Computed values

formula  case  theory  remark  distance from F to the nearest host atom [Å]  CN of F
single F atom inserted into amorphous TaC  mean over cells, at the most stable site  r2SCAN meta-GGA  a most stable site has a host atom moved to another place, and a lower one may have been missed; a learned potential made the glass  2.13  3